First-principles data

Formula & Case & Functional & Remark & Pair interaction energy at an interatomic distance of 0.6 Å [eV] & Pair interaction energy at an interatomic distance of 0.7 Å [eV] & Pair interaction energy at an interatomic distance of 0.8 Å [eV] & Pair interaction energy at an interatomic distance of 0.9 Å [eV] & Pair interaction energy at an interatomic distance of 1 Å [eV] & Pair interaction energy at an interatomic distance of 1.1 Å [eV] \\
\hline
an isolated pair of neutral H and K atoms & lowest electronic state found, relative to the separate atoms & scalar-relativistic PBE0 & not checked against measurements & 42.72 & 26.64 & 17.60 & 12.26 & 8.529 & 5.847 \\